Computed values

## WTiGeSi3 (space group P4/mmm, no. 123)
GGA-PBEsol results
stiffness matrix element C33: 356.5 GPa
stiffness matrix element C44: 186.1 GPa
Poisson's ratio (Voigt–Reuss–Hill average): 0.189
aggregate compressional wave velocity V_P: 6.863 km/s
transverse sound velocity v_t of the polycrystalline aggregate: 4.252 km/s
Debye temperature from elastic wave velocities: 579.4 K

## NaCdP (space group P4/nmm)
GGA-PBEsol results
stiffness matrix element C33: 73.83 GPa
stiffness matrix element C44: 17.83 GPa
Poisson's ratio (Voigt–Reuss–Hill average): 0.288
aggregate compressional wave velocity V_P: 4.045 km/s
transverse sound velocity v_t of the polycrystalline aggregate: 2.208 km/s
Debye temperature from elastic wave velocities: 262.8 K